* Zr6C2N (space group P42/mnm), (110) surface, 7.7 Å film: hybrid DFT (HSE06) electron work function 3.28 eV